Crystal; Space group; Theory; Remark; Result
BaGaF₅; P2₁2₁2₁, No. 19; r2SCAN meta-GGA; -; total magnetic moment per atom 0.00 μ_B/atom
MoS₂–WS₂ alloy (10% WS₂) doped with Ta to 10^20.2 cm⁻³, grown at 1100 °C, anion share 0.75 and a hydrogen partial pressure of 10^−2 bar, with a post-growth anneal at 500 °C; -; HSE06 with charged-cell correction; hydrogen from H2 or its compound with the anion, whichever gives it the lower chemical potential; acceptor level measured from the valence-band edge 0.176 eV